First-principles data

Crystal & System & Theory & Remark & Result \\
\hline
oxygen vacancy (V_O) close to the interface between amorphous SiO$_2$ and amorphous InGaZnO$_4$ (model 2) & 1.7 Å deep in a-SiO$_2$, measured from interface 1 & HISS & one site in one model; a metastable level in HSE06; a nearby site is lower; a lower state of another sort isn't counted; includes a wider rearrangement of the stack; the same calculation in HSE06 missed its lab check & transition level above valence band of amorphous InGaZnO4 (+2/+1) 3.00 eV \\
N_O-F complex near the a-Al$_2$O$_3$/a-InGaZnO$_4$ interface & 2.5 Å deep in a-InGaZnO$_4$, measured from interface 1 & HISS & one site in one model; a metastable level in HSE06; the glass itself may hold the carrier; includes a wider rearrangement of the stack; the same calculation in HSE06 missed its lab check & transition level above valence band of amorphous InGaZnO4 (+3/+2) 3.47 eV \\
near-interface C_O in an a-HfO$_2$/a-InGaZnO$_4$ stack & 6.7 Å deep in a-InGaZnO$_4$, measured from interface 1 & TASK & one site in one model; a metastable level in HSE06; the glass itself may hold the carrier; a nearby site is lower; a lower state of another sort isn't counted; includes a wider rearrangement of the stack; the same calculation in HSE06 missed its lab check & transition level above valence band of amorphous InGaZnO4 (+3/+2) 0.64 eV \\